DFT results

When a Zn atom (bonded to 4 O; 3.69 Å from the defect) at an O vacancy (charge +2; the missing O was bonded to 1 In, 1 Ga and 1 Zn; nearest metals In at 2.1 Å, Zn at 2.2 Å, Ga at 2.4 Å, Zn at 2.9 Å and Zn at 3.0 Å) in amorphous InGaZnO4 is calculated with LAK on r2SCAN geometries (remark: such values missed their lab check; a learned potential made the glass; the sign means little, as η is near 1), the ⁶⁷Zn NMR quadrupolar coupling parameter C_Q is 10.8 MHz.
When the reaction [C2H5O]* + Ru(tmm)(CO)3 → [C2H5O]Ru(tmm)(CO)2* + CO (Ru(tmm)(CO)3 = tricarbonyl(trimethylenemethane)ruthenium) at a full inhibitor layer of ethanol (bound by EtOH → C2H5O* + ½ H2; 4.2 per nm²) on bare Pt(111) surface (in-plane cell area 1.67 nm²) is calculated with r2SCAN+rVV10 (remark: not checked against measurements; an unconfirmed saddle; the reference layer relaxed to a lower form), the transition-state energy relative to the separated reactants is 1.17 eV and the energy barrier with respect to the adsorbed state is 1.69 eV.
We ran r2SCAN-D4/SMD//B3LYP-D4 with no outer waters on the complex formation step CH4N2S + [Fe(H2O)6]³⁺ ⇌ [Fe(CH4N2S)(H2O)5]³⁺ + H2O in aqueous medium (ligand, in any protonation state: thiourea) (remark: the same calculation in ωB97M-V/SMD missed its lab check; the method's mean absolute error on like measurements is 8.8 log units) and found that its log10 K_assoc at T = 25 °C is 5.1.
When the reaction Rh(EtCp)(chd)(g) + 9/2 CH3CH(CH3)OH(g) → Rh(s) + 9/2 CH3C(CH3)O(g) + 13/2 C2H4(g) (chd: 1,3-cyclohexadiene) is calculated with CCSD(T) with measured sublimation enthalpies, the ΔH_rxn(298 K) is 4.39 eV.